Al on Si's site next to interstitial H in 4H-SiC [P63mc] (on the quasi-cubic site of Si, net spin 1 μB at charge -1 and 0 μB at charge -2) was studied in HSE (remark: one charge is never the lowest (negative U); the pair isn't bound at some charges; such energies were too low in their lab check), where its vertical emission energy for radiative electron capture at charge state -1 equals 0.69 eV, its vertical excitation energy from the defect level to the CBM, initial charge state -2 equals 2.18 eV, its vertical emission energy for radiative hole capture at charge state -2 equals 0.96 eV and its vertical hole photoionization energy of the defect in charge state -1 equals 2.45 eV.

the dissociation of adsorbed Mo(C6H6)2 into adsorbed Mo(C6H6) and C6H6 on Si-terminated hexagonal MoSi2(10-11) was studied in harmonic transition-state theory on r2SCAN+rVV10//rev-vdW-DF2 (remark: the same calculation in rev-vdW-DF2 missed its lab check on barriers; DFT didn't follow the whole path), where its log10(k1/s⁻¹), forward step, T = 200 °C equals 1.4, its log10(k1/s⁻¹), forward step, T = 300 °C equals 3.3, its log10(k1/s⁻¹), forward step, T = 400 °C equals 4.7, its log10 of the reverse rate constant in s⁻¹ at 300 °C, per site at unit coverages equals -17.2 and its reactive sticking coefficient at 300 °C (log10) equals -1.8.

Within r²SCAN, Zr-Si divacancy in Zr2Si [I4/mcm] (remark: this method missed its lab check on diffusion in compounds; its lowest form is 2 × Si vacancy plus Si on Zr's site; uses lower magnetic states in which it wasn't relaxed) is found to have an ETS for migration along [001], with the unreconstructed defect as the energy zero of 0.91 eV.

Si substituting for Al (Si_Al) in corundum (Al2O3) (net spin 0 μB at charge +1 and 1 μB at charge 0) was studied in HSE (remark: one charge is never the lowest (negative U)), where its offset ΔQ of the potential energy curve minima for charge states +1 and 0 equals 2.98 amu^½ Å and its largest single-atom relaxation between charge states +1 and 0 equals 0.33 angstrom.